Task: estimate the HSE06-D3(BJ)//r2SCAN+rVV10 result for the reaction Si2H6(g) → SiH3* + SiH3* (dissociative adsorption; the two halves go to facing atoms of two dimer rows) at whichever two nearby dimer atoms give the lowest path (bare Si and bare Si) on clean silicon (001) 2×1 surface under an equibiaxial in-plane strain of +3.0% (2.51 nm² surface cell) (remark: not checked against measurements; a bare dimer is flat rather than buckled in some state; its electronic state is in doubt; on this stretched face a flat dimer may be lower).
Answer: adsorption energy before reaction (negative if bound) -0.81 eV and reaction energy (from the separated reactants to the product) -2.58 eV

Task: estimate the r2SCAN+rVV10 result for the reaction O-SiMe2(NMe2)* + H → O-SiMe(NMe2)(CH2)* + H2 (hydrogen abstraction by a radical; following O-H* + SiMe2(NMe2)2 → O-SiMe2(NMe2)* + HNMe2; the grafted Si is bonded to one O of the surface) on α-cristobalite SiO₂(101) terminated by 4.9 non-geminal single silanol groups per nm² (1.63 nm² surface cell) (remark: not checked against measurements).
Answer: adsorption energy before reaction (negative if bound) -0.10 eV, reaction energy (from the separated reactants to the separated products) -0.15 eV, reaction energy (from the separated reactants to the adsorbed products, before desorption) -0.22 eV and desorption energy of the gaseous product 0.07 eV